Simulation summary

hybrid DFT (HSE06) predicts that AgCNS [#58] (under biaxial strain of +1.5% in the (001) plane, other dimensions fixed) has a calculated smallest direct gap of 3.381 eV, an energy relative to the unstrained cell of 0.602 meV/atom and a mean in-plane stress, positive in tension of 0.260 GPa.
evGW0@r2SCAN predicts that Na2AgAs [#63] has a calculated smallest direct gap of 1.069 eV.
DFT-LDA gives LiIBr2 [#194] (remark: doubtful: the gap is so narrow that the bands may be crossed or inverted) a calculated smallest direct gap of 0.111 eV.
DFT (PBEsol) gives LuSb2O4Cl [P4/mmm] (+2.4% biaxial strain in the (100) plane, other dimensions held) a calculated smallest direct gap of 1.413 eV.
hybrid DFT (HSE06) gives Mg2CdHgTe4 [#156] (under biaxial strain of +2% in the (0001) plane, other dimensions fixed) a calculated smallest direct gap of 1.209 eV, an energy relative to the unstrained cell of 7.452 meV/atom and a mean in-plane stress, positive in tension of 1.655 GPa.
PBEsol+D3 gives Ca4As2HI [#166] a calculated smallest direct gap of 1.878 eV.
hybrid DFT (HSE06) gives MgCdZnO3 [P3m1] (-0.5% biaxial strain in the (0001) plane) a calculated smallest direct gap of 1.853 eV.
PBEsol0+SOC gives ordered MgAs0.5P3.5 [#1] a calculated smallest direct gap of 1.769 eV.
evGW0@r2SCAN gives KRbS [#131] a calculated smallest direct gap of 4.083 eV.
hybrid DFT (HSE06) gives ZrTiS2Se2 [P3m1] a calculated smallest direct gap of 0.938 eV.
hybrid DFT (HSE06) gives rutile SnO2 [P42/mnm] (+3.6% biaxial strain in the (110) plane, other dimensions held) a calculated smallest direct gap of 1.970 eV. As measured, unstrained SnO2 (P42/mnm) has a band gap of 3.6 eV (bulk).
DFT (r2SCAN) predicts that sodium cadmium orthophosphate [#82] (+1.5% equibiaxial strain in (100)) has a calculated smallest direct gap of 4.160 eV.